optB88-vdW//rev-vdW-DF2 run on an adlayer of N(CH3)2 on Al/Sc-terminated Al3Sc(111), 1.16 nm² cell (remark: not checked against measurements) finished: ΔE_f per adsorbate at θ = 0.9 nm⁻² (ref. CH4(g), NH3(g), H2(g)) = 1.00 eV, ΔE_f per adsorbate at θ = 1.7 nm⁻² (ref. CH4(g), NH3(g), H2(g)) = 0.96 eV, ΔE_f per adsorbate at θ = 2.6 nm⁻² (ref. CH4(g), NH3(g), H2(g)) = 0.97 eV, ΔE_f per adsorbate at θ = 3.4 nm⁻² (ref. CH4(g), NH3(g), H2(g)) = 0.97 eV, ΔE_f per adsorbate at θ = 4.3 nm⁻² (ref. CH4(g), NH3(g), H2(g)) = 1.12 eV, ΔE_f per adsorbate at θ = 5.2 nm⁻² (ref. CH4(g), NH3(g), H2(g)) = 1.18 eV
RPBE//rev-vdW-DF2 run on CH adsorbed on Mo(111), slab cell with a surface area of 1.2 nm² finished: E_form per adsorbate (mean, 0.8 nm⁻², reference states CH4(g), H2(g)) = 1.02 eV, E_form per adsorbate (mean, 3.3 nm⁻², reference states CH4(g), H2(g)) = 0.82 eV, E_form per adsorbate (mean, 5.8 nm⁻², reference states CH4(g), H2(g)) = 0.80 eV